Simulation summary

crystal & space group & functional & remark & piezoelectric strain coefficient d34 [pC/N] & piezoelectric strain coefficient d36 [pC/N] \\
\hline
LuY15O24 & C2 & r2SCAN & signs depend on the cell's orientation & -0.3 & 0.0 \\